LAK gives niobium(V) oxide (Nb2O5) [P2/m, No. 10] (remark: doubtful: it includes the strain energy of another functional's geometry) a total-energy difference E − E_I4/mmm of -141.3 meV per atom. MACE-MPA-0 (machine-learned potential) gives sodium silver oxide (NaAgO) [I4/mmm, No. 139] (started as I-4m2) a total-energy difference E − E_I4/mmm of 0.00 meV per atom. DFT (PBEsol) predicts that tantala (Ta2O5) [Pmmn, No. 59] (remark: doubtful: it includes the strain energy of another functional's geometry) has a total-energy difference E − E_I4/mmm of -149.6 meV per atom. SevenNet-l3i5+D3(BJ) (machine-learned potential) gives barium disulfide (BaS2) [Cmmm, No. 65] (remark: doubtful: it relaxed to a cell whose proportions differ from the given one's by over 8%) a total-energy difference E − E_I4/mmm of 49.77 meV per atom. MS2 predicts that VO2 [Imma] (remark: doubtful: it includes the strain energy of another functional's geometry) has a total-energy difference E − E_I4/mmm of 26.96 meV per atom. BKS (force field) predicts that α-quartz silica has a total-energy difference E − E_I4/mmm of -111.5 meV per atom. GFN1-xTB (tight binding) gives palladium (Pd) [Cmcm, No. 63] a total-energy difference E − E_I4/mmm of 64.11 meV per atom. r2SCAN meta-GGA predicts that calcium carbide (CaC2) [P-1, No. 2] (started as P-1 (form 1)) (remark: doubtful: it includes the strain energy of another functional's geometry) has a total-energy difference E − E_I4/mmm of 0.27 meV per atom.